Calculated properties

DFT (PBE) predicts that a freestanding sheet of Sb<sub>2</sub>S<sub>3</sub> (biaxial in-plane strain ε = +2%) has a mean nearest-neighbor separation of 2.499 Å, a height difference Δz between the highest and lowest atoms of 6.572 Å, a distance from antimony to the closest atom in its first coordination shell of 2.467 Å and a longest center-to-vertex distance in the Sb coordination polyhedron of 2.866 Å.

DFT (PBE) predicts that ScTaO<sub>4</sub> (scandium tantalum oxide) (P2<sub>1</sub>/c, monoclinic) has a reciprocal of the direction-averaged inverse hole effective mass of 1.408 mₑ.

DFT (PBE) predicts that PdAg<sub>4</sub>Cd<sub>2</sub>In intermetallic (R-3m, rhombohedral) (4.5 GPa) has a DOS within ~0.2 eV of E<sub>F</sub> of 0.278 states/eV per atom.

DFT (PBEsol) gives rhombohedral NaNbO<sub>3</sub> (R3c, rhombohedral) (remark: without LO-TO splitting) a highest Γ-point phonon frequency of 904 1/cm.

PET-MAD-S 1.6 (machine-learned potential) gives a sheet of Sc2Te3 (-1% uniaxial strain along a shortest lattice vector) (remark: without LO-TO splitting) a highest Γ-point phonon frequency of 253 1/cm.

DFT (PBE) gives NaLi<sub>6</sub>Sc intermetallic (R-3m, rhombohedral) a theoretical band gap of 0.0 eV.

DFT (PBE) predicts that SrPbTi<sub>2</sub>O<sub>6</sub> (strontium lead titanium oxide) (P4/mmm, tetragonal) has a volume per atom of 12 Å³/atom.

PBE0 predicts that Hg2ZnTe3 (Imm2) (-2.25% uniaxial strain along [100]) (remark: doubtful: the step to a band edge, which was taken from another method's bands, may not hold here) has a theoretical band gap of 0.0 eV.

DFT (PBE) gives CdZn<sub>2</sub>In<sub>2</sub>O<sub>6</sub> (cadmium zinc indium oxide) (R3m, rhombohedral) (biaxial ε<sub>∥</sub> = +0.8%, (11-20) plane) a theoretical minimum direct band gap of 0.366 eV.

DFT (PBEsol) predicts that Nb<sub>2</sub>WVO<sub>8</sub> (niobium tungsten vanadium oxide) (Cmm2, orthorhombic) ((001) biaxial strain, ε<sub>∥</sub> = -4.5%, ε<sub>⊥</sub> = 0) has a net magnetic moment μ of 0.2 μB per atom.

DFT (PBE) predicts that CrGa<sub>4</sub> intermetallic (C2/m, monoclinic) (biaxial ε<sub>∥</sub> = -2%, (001) plane) has a longest center-to-vertex distance in the Cr coordination polyhedron of 3.034 Å and an out-of-plane strain normal to (001) of 1.600 %.

PBE+U predicts that K2Mn6O13 (C2/m) has a unit-cell parameter a of 15.35 Å, a cell parameter along the b axis of 3.876 Å, a unit-cell parameter c of 8.876 Å and a β (conventional cell) of 99.80 degrees.

PBE+D3(BJ) gives Zn<sub>2</sub>NCl (P3m1, trigonal) (biaxial ε<sub>∥</sub> = +1%, (0001) plane) an elastic strain energy of 1.859 meV/atom and an avg. in-plane stress (+ = tension) of 1.844 GPa.

MACE-MPA-0 (machine-learned potential) gives wurtzite MgO (biaxial ε<sub>∥</sub> = +3%, (11-20) plane) an elastic strain energy of 12.30 meV/atom and an avg. in-plane stress (+ = tension) of 5.426 GPa.

revPBE gives SbTe<sub>4</sub> (P4/mcc, tetragonal) (biaxial ε<sub>∥</sub> = -0.75%, (001) plane) (remark: doubtful) a DOS within ~0.2 eV of E<sub>F</sub> of 0.326 states/eV per atom.

EAM (force field) gives Ti<sub>4</sub>AgCu<sub>3</sub> intermetallic (Amm2, orthorhombic) (biaxial ε<sub>∥</sub> = +2%, (001) plane) a volume per atom of 16 Å³/atom.